At the r2SCAN meta-GGA level, the basal Shockley partial with an angle of 90° between its Burgers vector and line direction in In1 N1 (P63mc, no. 186) (slip vector 1/3⟨1-100⟩, slip plane (0001), line sense along ⟨11-20⟩, minimum-energy core found, arrayed dipoles with a core-to-core spacing of 12 Å) (remark: not checked against measurements) shows a (ΔV/V_bulk)_min of the atomic Voronoi cells at the In core of -2.5 % and a maximum change in atomic Voronoi volume relative to bulk at the In core of 15.7 %.

At the DFT (PBEsol) level, the prismatic ⟨a⟩ edge dislocation in Ru (P63/mmc) (Burgers vector 1/3⟨11-20⟩, line along [0001], glide plane (1-100), dipole array with cores 21 Å apart) (remark: not checked against measurements) shows a lower bound of the signed atomic volume change (Voronoi, vs. bulk) at the core of -5.0 %, an upper limit of the per-atom Voronoi volume change with respect to the perfect crystal, core region of 21.0 % and a distance over which the edge component of the slip rises from 25% to 75% of its total of 5.5 Å.

At the r2SCAN meta-GGA level, the perfect dislocation of pure screw character in Ge (Fd-3m, no. 227) (b = 1/2⟨110⟩, ξ ∥ ⟨110⟩, most favourable core geometry identified, periodic array of dipoles with cores spaced 20 Å) (remark: not checked against measurements) shows a lower bound of the signed atomic volume change (Voronoi, vs. bulk) at the core of -3.7 % and an upper limit of the per-atom Voronoi volume change with respect to the perfect crystal, core region of 8.5 %.

According to r2SCAN meta-GGA, the interstitial Frank partial in As1 B1 (F-43m, no. 216) (b = 1/3⟨111⟩, line direction ⟨110⟩, stacking fault on (111), lowest-energy core structure found, dislocation dipole array with core separation 17 Å) (remark: not checked against measurements) has a (ΔV/V_bulk)_min of the atomic Voronoi cells at the B core of -23.4 % and a maximum change in atomic Voronoi volume relative to bulk at the B core of 19.1 %.